DFT results

## amorphous HfO2 with 6.7 OH per nm², carrying the product of WCl5 → WCl4* + Cl*, reaction WCl4* + H2 → WHCl3* + HCl, 1.19 nm² cell, gas at 10 Pa
transition-state theory on r2SCAN+rVV10 results
remark: not checked against measurements; one patch of a glass that a learned potential made
Arrhenius activation energy of the reaction from the adsorbed state (250 °C): 1.17 eV
log10 of the prefactor of the reaction from the adsorbed state in s⁻¹ (250 °C): 10.6
log10 of the rate constant of the reaction from the adsorbed state in s⁻¹ (250 °C): -0.6
log10 of the reverse rate constant in s⁻¹ (250 °C): 10.3
Arrhenius activation energy of desorption of the gaseous product (250 °C): 0.42 eV
log10 of the prefactor of desorption of the gaseous product in s⁻¹ (250 °C): 15.0

## W(110)-(2×1)-O (0.5 ML, threefold hollow sites), reaction MoOCl4 → MoOCl3* + Cl*, 1.13 nm² cell, gas at 10 Pa
transition-state theory on r2SCAN+rVV10 results
remark: this method missed its lab check on sticking probabilities; a structure isn't fully relaxed; includes a rearrangement of the surface; with estimated vibrations
Arrhenius activation energy of the reaction from the adsorbed state (250 °C): 0.07 eV
log10 of the prefactor of the reaction from the adsorbed state in s⁻¹ (250 °C): 13.0
log10 of the rate constant of the reaction from the adsorbed state in s⁻¹ (250 °C): 12.4

## bare (100) face of TiN, reaction [C4H7O]* + Mo(CO)6 → [C4H7O]Mo(CO)5* + CO at a full inhibitor layer of butanal (bound by butanal → C4H7O* + ½ H2; 5.6 per nm²), less one molecule per cell,, 1.78 nm² cell, gas at 10 Pa
transition-state theory on optB88-vdW//r2SCAN+rVV10 results
remark: not checked against measurements; an unconfirmed saddle; with estimated vibrations
Arrhenius activation energy of the reaction from the adsorbed state (250 °C): 1.98 eV
log10 of the rate constant of the reaction from the adsorbed state in s⁻¹ (250 °C): -8.5
log10 of the reverse rate constant in s⁻¹ (250 °C): 11.0
log10 of the reaction probability per collision (250 °C): -19.6

## pristine Ru(0001), reaction Hf(NMe2)4 → C8H23HfN4* + H* (by C-H scission; Hf(NMe2)4 = tetrakis(dimethylamido)hafnium) at a full inhibitor layer of 1,3-diisopropylimidazol-2-ylidene (bound by IiPr → C9H15N2* + ½ H2; 1.9 per nm²), less one molecule per cell,, 1.57 nm² cell, gas at 10 Pa
transition-state theory on r2SCAN+rVV10 results
remark: not checked against measurements; from a constrained structure, not a true saddle; the top may be a constrained point on the way into the layer; with estimated vibrations
Arrhenius activation energy of the reaction from the adsorbed state (250 °C): 0.15 eV
log10 of the prefactor of the reaction from the adsorbed state in s⁻¹ (250 °C): 9.0
log10 of the rate constant of the reaction from the adsorbed state in s⁻¹ (250 °C): 7.5
log10 of the reverse rate constant in s⁻¹ (250 °C): -0.5
log10 of the reaction probability per collision (250 °C): -0.9